Computed values

Formula  Functional  Remark  Conduction band offset Ec(BaZrO3) − Ec(4H-SiC) [eV]
4H-SiC/a-BaZrO3 interface  r²SCAN with hybrid band edges  a learned potential made the glass; this method failed a lab check: barrier for electrons  0.273